Computed values

| Compound | Space group | Case | Theory | Remark | Result |
|---|---|---|---|---|---|
| NiAuPb2 | P-3m1, trigonal | - | PET-OMat-S (machine-learned potential) | without LO-TO splitting | highest zone-center phonon frequency 187 cm⁻¹ |
| TaNb4 | I4/mmm, tetragonal | lattice parameters set to TaMo4 values | r²SCAN+SOC | - | density of states within about 0.2 eV of the Fermi level 1.258 states/eV per atom |